Formula & Symmetry & System & Theory & Remark & κ$_{ph}$ [W m-1 K-1] & κ$_{L}$ (isotopically pure) [W m-1 K-1] & Lattice contribution to the thermal conductivity with 100 nm grains [W m-1 K-1] & Phonon thermal diffusivity [mm²/s] & Volumetric heat capacity at constant volume [MJ/(m³ K)] & Anharmonic phonon line width in % of frequency (heat-capacity-weighted average) \\
\hline
V5Si3 & I4/mcm & at 600 K & DFT (r2SCAN) & metallic, and in good metals electrons carry most of the heat; the lattice part leaves out scattering by electrons, so may be too high & 7.9 & 8.0 & 6.2 & 2.6 & 3.09 & 1.2 \\